Calculations on Sr2La4Mg2RuO12 in I4/mmm with HSE06 yield a theoretical band gap in one spin channel of 1.73 eV.

With r2SCAN, we obtain for Co₃Rh in P6₃/mmc a Bader volume averaged over Co sites of 10.5 Å3 and a Bader volume averaged over Rh sites of 15.1 Å3.

Calculations on HfIr2Si2 in I4/mmm with r2SCAN yield an average QTAIM charge of Hf of 1.84 e, an average QTAIM charge of Ir of -1.73 e and an average QTAIM charge of Si of 0.81 e.

Calculations on KYBeF6 in P21/m with r2SCAN yield an E_form of -3.89 eV per atom.

Calculations on K2TlAlF6 in R-3 with r2SCAN yield a Bader volume averaged over K sites of 19.9 Å3, a Bader volume averaged over Tl sites of 28.7 Å3, a Bader volume averaged over Al sites of 3.0 Å3 and a Bader volume averaged over F sites of 15.5 Å3.

With r2SCAN, we obtain for Cr₂FeAl in Immm a 44 component of the elastic stiffness tensor in Voigt notation of 96.9 GPa, a 55 component of the elastic stiffness tensor in Voigt notation of 136 GPa and a 66 component of the elastic stiffness tensor in Voigt notation of 136 GPa.

Calculations on RbI₄Br in P1̄ with r2SCAN+rVV10 yield a size of the Br NMR quadrupolar coupling C_Q of 221 MHz and a maximum bromine nuclear quadrupole resonance (NQR) frequency of 113 MHz.

With r2SCAN, we obtain for Mg2Ag3Sn2 in Immm a C_abs/V of a small sphere in water (400–700 nm) of 15 μm²/μm³ and a C_abs/V of a small sphere in water (700–1350 nm) of 3.8 μm²/μm³.

With r2SCAN, we obtain for Co₂Ni₅Rh in Pbam an ω_p of 4.99 eV, an rms Fermi velocity ⟨v_F²⟩^(1/2) of 3.73 ×10⁵ m/s, a ρλ of 10.7 ×10⁻¹⁶ Ω m², a minimum plasma energy ħω_p of 4.60 eV, a ħω_p (max) of 5.29 eV and a ρλ product along the best axis of 9.68 ×10⁻¹⁶ Ω m².

Calculations on YTiGe in P4/nmm with r2SCAN yield an electron occupation of the 4d subshell per yttrium atom of 2.1, an occupied Y 4d band center relative to the Fermi level of -1.78 eV, an electron occupation of the 3d subshell per titanium atom of 2.9, an occupied Ti 3d band center relative to the Fermi level of -1.33 eV, an electron occupation of the 4s subshell per germanium atom of 1.4 and an occupied Ge 4s band center relative to the Fermi level of -8.60 eV.

With r2SCAN+rVV10 shifted to the HSE06 gap, we obtain for LiAgCeBr6 in P-31c a long-wavelength refractive index of 2.18, a high-frequency relative permittivity of 4.74, an index of refraction at 589 nm of 2.71, a Δn(λ → ∞) of 0.001, a birefringence at a wavelength of 589 nm of 0.084 and a direct optical absorption onset E_onset at 1 μm⁻¹ of 2.15 eV.

Calculations on Ta₃NbSe₂ in P4mm with r2SCAN+rVV10 yield a 11 component of the elastic stiffness tensor in Voigt notation of 255 GPa, a 12 component of the elastic stiffness tensor in Voigt notation of 117 GPa, a 13 component of the elastic stiffness tensor in Voigt notation of 33.1 GPa, a 33 component of the elastic stiffness tensor in Voigt notation of 74.0 GPa, a 44 component of the elastic stiffness tensor in Voigt notation of 28.8 GPa and a 66 component of the elastic stiffness tensor in Voigt notation of 110 GPa.

With r2SCAN+U, we obtain for Ra₂CeNbO₆ in C2/m an energy above the ground-state hull of 0.0 meV per atom and a theoretical density of 7.84 g/cc.

With r2SCAN with spin–orbit coupling, we obtain for HfTi2V in P4/mmm a MAE density of 0.33 MJ/m³ and a MAE of 0.15 meV per magnetic atom.

With r2SCAN+U, we obtain for Sr3MnSn2O9 in P-3m1 an effective mass of holes in the a–b plane of 2.0 m_e and a hole effective mass along [001] of 2.0 m_e.

Calculations on Fe₂NiB in I4̄ with r2SCAN yield a logarithmic volume derivative of the magnetic moment of 0.82 and an incompressibility K of 215 GPa.

With r2SCAN+rVV10, we obtain for AgNbCl₆ in C2/m a conduction-band effective mass of 2.10 m_e.

With r2SCAN, we obtain for CeBiPuO₂ in I4mm a principal component of the electric field gradient at the bismuth site of -48.8 ×10²¹ V/m², an EFG asymmetry (Bi) of 0.05, a size of the Bi NMR quadrupolar coupling C_Q of 498 MHz, a maximum bismuth nuclear quadrupole resonance (NQR) frequency of 83.0 MHz, a principal component of the electric field gradient at the oxygen site of -0.50 ×10²¹ V/m² and an EFG asymmetry (O) of 0.06.

Calculations on Mn₂Fe₃Ge in I4₁/amd with r2SCAN yield a D(E_F) of 0.52 per eV per atom.

Calculations on Li₂Ba₂CeSe₅ in C2/m with r2SCAN+rVV10 yield a conduction-band effective mass along b of 7.2 m_e.

Calculations on V₃Ni₁₂Al in P4/mmm with r2SCAN yield an average QTAIM charge of V of 1.15 e, an average QTAIM charge of Ni of -0.45 e and an average QTAIM charge of Al of 2.01 e.

Calculations on K2PtNpO6 in I4/mmm with r2SCAN yield a μ_Pt of 0.48 μ_B and a μ_Np of -0.42 μ_B.

With r2SCAN shifted to the HSE06 gap, we obtain for LiCe₂CuO₂Te₂ in P4̄m2 a long-wavelength refractive index of 2.43, a high-frequency relative permittivity of 5.91, an index of refraction at 589 nm of 2.55, a Δn(λ → ∞) of 0.037, a birefringence at a wavelength of 589 nm of 0.043 and a direct optical absorption onset E_onset at 1 μm⁻¹ of 2.77 eV.

Calculations on Li₇MoO₆ in P1 with r2SCAN+U yield a volume per atom of 9.0 Å³ per atom.